First-principles data

r2SCAN+rVV10 run on C6H16FeN2O6P2 (P-1) finished: average Bader volume of N = 14.3 Å³, average Bader volume of H = 5.1 Å³, average Bader volume of Fe = 13.9 Å³, average Bader volume of C = 9.8 Å³, average Bader volume of P = 11.6 Å³, average Bader volume of O = 15.6 Å³
r2SCAN meta-GGA run on ScZr2Ga2 (P4/mbm) finished: m(Sc) = 0.24 μB, m(Zr) = 0.17 μB